crystal; symmetry; system; theory; mean bond length at the Hf site for 3-fold coordination [Å]
HfTiN; Cmmm; 1 + 1 superlattice; DFT-PBE; 2.222